Computed values

- Zr3TaSi4Te4 (I4mm): r²SCAN+D3(BJ) E_f -0.80 eV/atom